Calculated properties

r²SCAN+rVV10 predicts that Al1 C1 N1 Si1 (P3m1, No. 156) has a lattice thermal conductivity along a at 300 K by the Boltzmann equation in r2SCAN of 345.18 W/(m K), a lattice thermal conductivity along b at 300 K by the Boltzmann equation in r2SCAN of 345.18 W/(m K), a lattice thermal conductivity along c at 300 K by the Boltzmann equation in r2SCAN of 237.84 W/(m K), a free path beyond which half of the heat is carried at 300 K by the Boltzmann equation in r2SCAN of 473.1 nm, a mean lattice thermal conductivity with one isotope of each element at 300 K by the Boltzmann equation in r2SCAN of 317.66 W/(m K) and a share of the heat-carrying phonons' scattering that is by four-phonon collisions at 300 K by the Boltzmann equation in r2SCAN of 1.7 %.
r²SCAN+rVV10 predicts that Mg4 S1 Te3 (R3m, No. 160) has a lattice thermal conductivity along a at 300 K by the Boltzmann equation in r2SCAN of 7.58 W/(m K), a lattice thermal conductivity along b at 300 K by the Boltzmann equation in r2SCAN of 7.58 W/(m K), a lattice thermal conductivity along c at 300 K by the Boltzmann equation in r2SCAN of 5.63 W/(m K), a free path beyond which half of the heat is carried at 300 K by the Boltzmann equation in r2SCAN of 63.5 nm, a mean lattice thermal conductivity with one isotope of each element at 300 K by the Boltzmann equation in r2SCAN of 7.17 W/(m K) and a share of the heat-carrying phonons' scattering that is by four-phonon collisions at 300 K by the Boltzmann equation in r2SCAN of 16.7 %.